Relaxed structures from a DFT study of these cases:
- bis(ethylcyclopentadienyl)ruthenium adsorbed on a full inhibitor layer of 3-hexyne (bound by hexyne + H* → C6H11*; 3.1 per nm²) on TiN(111), with a full layer of O in the places of the next N, and H on one O in three
- the reaction O-H* + Ru(EtCp)2 → O-Ru(EtCp)* + EtCpH (Ru(EtCp)2 = bis(ethylcyclopentadienyl)ruthenium) at a full inhibitor layer of 3-hexyne (bound by hexyne + H* → C6H11*; 3.1 per nm²) on TiN(111), with a full layer of O in the places of the next N, and H on one O in three
- the reaction O-[C6H11]* + Ru(EtCp)2 → O-Ru(EtCp)* + [C6H11]EtCp (Ru(EtCp)2 = bis(ethylcyclopentadienyl)ruthenium) at a full inhibitor layer of 3-hexyne (bound by hexyne + H* → C6H11*; 3.1 per nm²) on TiN(111), with a full layer of O in the places of the next N, and H on one O in three
- bis(ethylcyclopentadienyl)ruthenium adsorbed on a full inhibitor layer of 3-hexyne (bound by hexyne + H* → C6H11*; 3.1 per nm²), less one molecule per cell, on TiN(111), with a full layer of O in the places of the next N, and H on one O in three
- the reaction O-[C6H11]* + Ru(EtCp)2 → O-Ru(EtCp)* + [C6H11]EtCp (Ru(EtCp)2 = bis(ethylcyclopentadienyl)ruthenium) at a full inhibitor layer of 3-hexyne (bound by hexyne + H* → C6H11*; 3.1 per nm²), less one molecule per cell, on TiN(111), with a full layer of O in the places of the next N, and H on one O in three
- the reaction O-H* + Ru(EtCp)2 → O-Ru(EtCp)* + EtCpH (Ru(EtCp)2 = bis(ethylcyclopentadienyl)ruthenium) at a full inhibitor layer of 3-hexyne (bound by hexyne + H* → C6H11*; 3.1 per nm²), less one molecule per cell, on TiN(111), with a full layer of O in the places of the next N, and H on one O in three

They can include metastable forms and reference structures, such as a clean host or a free molecule. Learned potentials proposed many of the starting structures, and made any amorphous part.

A slab (C31H55N63O42RuTi84), relaxed in r2SCAN+rVV10 with the first 84 atoms held:
276
Lattice="13.6884 0 0 -6.8442 11.8545 0 0 0 32.5" pbc="T T F"
O 4.563 0 6
O 1.629 0.565 6
O 12.385 1.129 6
O 9.452 1.694 6
O 6.518 2.258 6
O 3.585 2.823 6
O 0.652 3.387 6
O -2.281 3.952 6
O 8.474 4.516 6
O 5.541 5.081 6
O 2.607 5.645 6
O -0.326 6.21 6
O -3.259 6.774 6
O 7.496 7.339 6
O 4.563 7.903 6
O 1.63 8.467 6
O -1.304 9.032 6
O -4.237 9.597 6
O 6.518 10.161 6
O 3.585 10.726 6
O 0.652 11.29 6
Ti 9.126 0 6.95
Ti 6.192 0.565 6.95
Ti 3.259 1.129 6.95
Ti 0.326 1.694 6.95
Ti 11.081 2.258 6.95
Ti 8.148 2.823 6.95
Ti 5.215 3.387 6.95
Ti 2.281 3.952 6.95
Ti -0.652 4.516 6.95
Ti 10.103 5.081 6.95
Ti 7.17 5.645 6.95
Ti 4.237 6.21 6.95
Ti 1.304 6.774 6.95
Ti -1.63 7.339 6.95
Ti -4.563 7.903 6.95
Ti 6.192 8.467 6.95
Ti 3.259 9.032 6.95
Ti 0.326 9.597 6.95
Ti -2.607 10.161 6.95
Ti -5.541 10.726 6.95
Ti 5.215 11.29 6.95
N 0 0 8.17
N 10.755 0.565 8.17
N 7.822 1.129 8.17
N 4.889 1.694 8.17
N 1.956 2.258 8.17
N -0.978 2.823 8.17
N 9.777 3.387 8.17
N 6.844 3.952 8.17
N 3.911 4.516 8.17
N 0.978 5.081 8.17
N -1.956 5.645 8.17
N 8.8 6.21 8.17
N 5.866 6.774 8.17
N 2.933 7.339 8.17
N 0 7.903 8.17
N -2.933 8.467 8.17
N 7.822 9.032 8.17
N 4.889 9.597 8.17
N 1.956 10.161 8.17
N -0.978 10.726 8.17
N -3.911 11.29 8.17
Ti 4.563 0 9.389
Ti 1.629 0.565 9.389
Ti 12.385 1.129 9.389
Ti 9.452 1.694 9.389
Ti 6.518 2.258 9.389
Ti 3.585 2.823 9.389
Ti 0.652 3.387 9.389
Ti -2.281 3.952 9.389
Ti 8.474 4.516 9.389
Ti 5.541 5.081 9.389
Ti 2.607 5.645 9.389
Ti -0.326 6.21 9.389
Ti -3.259 6.774 9.389
Ti 7.496 7.339 9.389
Ti 4.563 7.903 9.389
Ti 1.63 8.467 9.389
Ti -1.304 9.032 9.389
Ti -4.237 9.597 9.389
Ti 6.518 10.161 9.389
Ti 3.585 10.726 9.389
Ti 0.652 11.29 9.389
N 9.128 0.001 10.608
N 6.189 0.559 10.613
N 3.259 1.128 10.616
N 0.325 1.69 10.614
N 11.087 2.257 10.609
N 8.157 2.814 10.609
N 5.219 3.378 10.6
N 2.281 3.952 10.613
N -0.654 4.516 10.616
N 10.109 5.084 10.612
N 7.175 5.65 10.609
N 4.231 6.209 10.606
N 1.304 6.777 10.616
N -1.626 7.337 10.617
N -4.558 7.906 10.612
N 6.195 8.478 10.612
N 3.26 9.034 10.617
N 0.322 9.596 10.616
N -2.609 10.155 10.621
N -5.528 10.723 10.61
N 5.22 11.289 10.615
Ti 10.753 0.554 11.823
Ti 7.815 1.121 11.829
Ti 1.95 2.257 11.824
Ti -0.965 2.826 11.843
Ti 9.792 3.39 11.834
Ti 6.853 3.94 11.8
Ti 3.922 4.499 11.819
Ti 0.972 5.07 11.832
Ti -1.958 5.647 11.831
Ti 8.826 6.211 11.84
Ti 5.855 6.794 11.812
Ti 2.951 7.344 11.838
Ti 7.821 9.039 11.845
Ti 1.946 10.174 11.842
Ti -0.982 10.728 11.837
Ti -6.816 11.841 11.841
Ti 4.89 1.687 11.856
Ti -0.009 7.901 11.857
Ti -2.925 8.458 11.866
Ti 4.893 9.598 11.851
Ti -3.898 11.299 11.852
N 12.381 1.128 13.048
N 3.589 2.836 13.049
N 8.494 4.52 13.03
N 5.535 5.085 13.023
N 7.504 7.356 13.044
N 1.636 0.559 13.082
N 9.45 1.697 13.059
N 6.529 2.273 13.055
N 0.674 3.372 13.07
N -2.28 3.953 13.074
N 2.61 5.649 13.053
N -0.322 6.2 13.077
N -3.255 6.768 13.093
N 4.573 7.902 13.084
N 1.624 8.452 13.06
N -1.296 9.03 13.078
N -4.238 9.591 13.081
N 6.503 10.146 13.073
N 3.591 10.711 13.06
N 0.646 11.294 13.076
N -2.288 11.838 13.071
Ti 6.151 0.594 14.2
Ti 3.296 1.169 14.202
Ti 8.167 2.89 14.231
Ti -0.613 4.481 14.236
Ti 7.167 5.651 14.155
Ti 3.207 9.017 14.249
Ti -2.606 10.098 14.241
Ti 5.219 11.326 14.243
Ti 2.336 11.811 14.23
Ti 0.288 1.666 14.256
Ti 11.068 2.27 14.307
Ti 5.23 3.391 14.265
Ti 2.312 3.999 14.255
Ti 10.082 5.072 14.274
Ti 4.242 6.218 14.286
Ti 1.29 6.768 14.333
Ti -1.627 7.353 14.273
Ti -4.55 7.898 14.315
Ti 6.221 8.428 14.275
Ti 0.368 9.574 14.259
Ti -5.618 10.677 14.262
O 10.746 0.584 15.222
O 4.891 1.732 15.227
O -0.978 2.783 15.215
O 3.954 4.532 15.223
O 1.001 5.076 15.245
O 2.929 7.304 15.232
O 0.019 7.885 15.248
O 1.957 10.181 15.248
O 6.848 11.839 15.241
O 9.775 3.379 15.261
O 6.859 4 15.291
O 8.746 6.188 15.319
O 5.906 6.722 15.318
O -2.937 8.462 15.282
O 7.821 9.017 15.273
O 7.827 1.135 15.375
O -3.907 11.299 15.383
O 1.978 2.251 15.541
O 4.822 9.626 15.528
O -0.982 10.785 15.517
O -1.866 5.596 15.576
H 7.782 1.073 16.338
H -3.919 11.413 16.346
Ru 7.198 5.608 16.789
C 2.158 2.089 16.926
H 3.99 3.169 16.875
H -0.271 3.97 16.912
H -1.147 8.733 16.88
C 4.566 9.691 16.915
C -1.02 10.831 16.921
H 5.539 1.054 17.034
C -1.713 5.552 16.981
H 5.405 11.655 16.961
H 0.714 0.574 17.138
H 11.016 2.986 17.148
H 3.937 7.696 17.094
H 1.301 9.541 17.233
H 2.201 4.893 17.29
H -2.647 7.392 17.3
H -4.558 8.513 17.341
H 2.631 11.342 17.49
C 5.673 0.13 17.585
C 1.461 1.187 17.631
C 3.185 2.969 17.573
C -1.037 4.351 17.578
C 4.122 8.633 17.601
C -0.844 9.504 17.576
C 4.791 11.015 17.588
H 10.411 0.957 17.743
C -2.158 6.543 17.759
C 11.695 3.222 17.964
H 6.674 8.719 18.019
C 0.599 9.245 18.009
C 3.5 11.758 18.003
C 2.626 4.293 18.096
H 12.265 2.322 18.204
H 0.748 8.183 18.192
C -4.887 8.853 18.322
H -4.934 9.944 18.292
H 3.62 2.408 18.404
H 8.45 3.594 18.363
H 5.717 3.812 18.416
C 7.871 4.503 18.444
H 9.446 6.064 18.359
H -1.522 9.434 18.431
C 6.43 4.622 18.479
H -0.507 4.69 18.468
C 8.404 5.828 18.489
C 6.114 6.012 18.534
H 5.123 6.428 18.484
C 7.335 6.787 18.55
H 5.379 10.812 18.485
H 3.425 4.869 18.564
C 7.435 8.276 18.667
H 11.09 3.487 18.836
H 1.846 4.128 18.843
H 0.844 9.795 18.922
H 2.405 7.069 18.978
C 5.707 0.242 19.08
C 1.67 0.994 19.114
H 7.064 1.937 19.133
H -4.134 8.577 19.062
C 3.795 8.738 19.07
H 3.324 11.688 19.078
H 3.138 9.596 19.218
H 2.577 0.397 19.284
H 7.865 0.374 19.284
C -2.098 6.467 19.271
H 4.841 0.821 19.419
H 7.196 11.155 19.425
H 0.073 6.412 19.533
C 6.978 0.941 19.569
H 1.857 1.955 19.598
H -2.323 5.445 19.586
H 4.703 8.973 19.644
H -1.216 11.115 19.552
H -0.424 0.863 19.681
H -2.91 7.074 19.68
C 3.113 7.512 19.678
H 7.166 8.558 19.695
C 0.506 0.307 19.816
H -0.646 7.975 19.895
H 3.823 6.737 19.967
C -0.803 6.9 19.963
H 2.56 7.789 20.578
H 6.976 1.055 20.655
H 0.697 0.222 20.887
H -0.846 6.637 21.023
